Simulation summary

PBEsol gives monoclinic Cu$_{2}$NiTi in P2$_{1}$/m a mean atomic volume of 12.2 Å^3/atom.